DFT results

Formula, Symmetry, Theory, Remark, Mixing energy relative to Sr3BaHF7 and Pb3BaHF7 in the Amm2 structure [meV atom⁻¹]
monoclinic BaPbSr2HF7, No. 6, DFT (PBE), doubtful: it includes the strain energy of another functional's geometry, -10.02